Computed values

| crystal | case | theory | remark | result |
|---|---|---|---|---|
| amorphous InGaZnO4 (cooled at 270 K/ps) | Ga atom (with a share of the trapped electrons; neighbours O at 1.84, 1.97 and 1.98 Å; nearest metal In at 2.93 Å; 1.61 Å from the defect) at an O vacancy (charge 0; the missing O was bonded to 1 In, 1 Ga and 1 Zn; nearest metals Ga at 1.6 Å, In at 2.4 Å, Zn at 2.5 Å, Zn at 2.8 Å and In at 3.0 Å) | LAK ΔSCF on r²SCAN geometries | not checked against measurements; a learned potential made the glass; it may ionize in a larger cell | XPS chemical shift ΔEb of the Ga 2p level relative to its mean in the defect-free film -0.92 eV |
| amorphous indium gallium zinc oxide with an atomic ratio of In:Ga:Zn = 4:1:1 | Ga atom (with a share of the trapped electrons; neighbours O at 1.85, 1.87 and 1.90 Å; nearest metal In at 2.79 Å; 1.66 Å from the defect) at an O vacancy holding one H (charge -1; as H on metal; the missing O was bonded to 4 In; nearest metals Ga at 1.7 Å, In at 1.7 Å, In at 1.8 Å, In at 3.2 Å and Zn at 3.6 Å) | r²SCAN ΔSCF | not checked against measurements; a learned potential made the glass; it may ionize in a larger cell; metals trap two of the electrons, and in HSE06 such forms are almost never as stable as charge +1; without the cell's charged background, about 0.2 eV higher per unit of positive charge | XPS chemical shift ΔEb of the Ga 2p level relative to its mean in the defect-free film -0.64 eV |
| hexagonal GaN | N(i) defect, charge +3, atom: Ga with 3 N at 1.87 to 1.88 Å, 2.5 Å from the defect | PBEsol ΔSCF on r²SCAN geometries | such values missed their lab check, which had only other elements | Ga 2p core-level shift relative to the perfect crystal 1.95 eV |
| amorphous Ga2O3 | Ga atom (neighbours O at 1.85, 1.89 and 1.93 Å; H at 1.69 and 1.81 Å; nearest metal Ga at 3.15 Å; 1.57 Å from the defect) at an O vacancy holding two H (charge 0; as two H on metals; the missing O was bonded to 3 Ga; nearest metals Ga at 1.6 Å, Ga at 1.8 Å, Ga at 2.7 Å, Ga at 2.8 Å and Ga at 3.4 Å) | HSE06 ΔSCF on r²SCAN geometries | not checked against measurements; a learned potential made the glass | XPS chemical shift ΔEb of the Ga 2p level relative to its mean in the defect-free film 0.07 eV |